First-principles data

Calculations on Fe4Ni5P4 in I4/m with r²SCAN yield a largest atomic magnetic moment of 2.53 μ_B, a μ_0M_s of 0.00 T, a magnitude of the spin polarisation P at the Fermi energy of 0.00 % and an E(lowest non-FM order) − E(FM) of -20 meV per magnetic atom.

Calculations on ScHf7Au8In8 in F-43m with r²SCAN yield a formation energy from the elements of -0.54 eV/atom.

With r²SCAN, we obtain for LiNi8Ga3O16 in Pm an average volume per atom of 9.6 A^3/atom.

With r²SCAN, we obtain for the (10-2) Sc17Ti4Ta4C21 surface in P-1 an E_surf of 1.95 J/m2.

With r²SCAN, we obtain for the (0001) MgW2N4 surface in R-3m a work function of 7.02 eV.

Calculations on LiAlSiO4 in Pc with r²SCAN yield a formation energy from the elements of -3.02 eV/atom. When LiAlSiO4 (β-eucryptite) is measured, the formation enthalpy is -2060 kJ/mol (single crystal, 298 K).

With r²SCAN+U+rVV10, we obtain for MgMo3F20 in C2/m an average volume per atom of 13.6 A^3/atom.

With r²SCAN+rVV10, we obtain for BaLuGaO4 in Pnma a calculated direct band gap of 3.46 eV.

With r²SCAN, we obtain for the (211) Na2ZnGeTe4 surface in I-4 an E_surf of 0.28 J/m2.

With r²SCAN, we obtain for ZrTaRu2SbTe in P-4m2 a mass density of 9.97 g/cm3, a ΔE vs. competing phases of 43 meV/atom and a cohesive energy per atom of 5.80 eV/atom.

With r²SCAN, we obtain for Gd8RhTa7O32 in P1 a modulus of rigidity (G) of 58 GPa and an E of 151 GPa.

Calculations on FeHfTe in F-43m with HSE yield a calculated band gap of 1.80 eV.